First-principles data

YMgAl4 in F-43m
functional: AM05
formation energy: -0.2 eV/atom

Pt-Co-Ni-Al compound PtCoNi₂Al₄ in Amm2, no. 38
functional: r²SCAN
remark: doubtful: it includes the strain energy of another functional's geometry
formation energy: -0.7 eV/atom

TiSe2 in Pnma
functional: TM
remark: doubtful: it includes the strain energy of another functional's geometry
formation energy: -1.1 eV/atom

tantalum lead carbide (TaPbC₂) in P3m1, no. 156
functional: r²SCAN
remark: doubtful: it includes the strain energy of another functional's geometry
formation energy: 0.8 eV/atom

Sc2Cu2Ga in P4/mbm
functional: r²SCAN
formation energy: -0.4 eV/atom

fluorite-type SrCl₂
functional: PET-OMAD-S+D3(BJ) (machine-learned potential)
formation energy: -2.7 eV/atom
expt.: formation enthalpy = -828.9 kJ/mol (cubic, 298 K)

La2GaAl2Sb in P-6m2
functional: PET-MAD-S 1.6 (machine-learned potential)
formation energy: -0.7 eV/atom

Ca-Sc-Tl compound CaScTl₆ in P4/mmm, no. 123
functional: PET-OMat-S (machine-learned potential)
formation energy: -0.2 eV/atom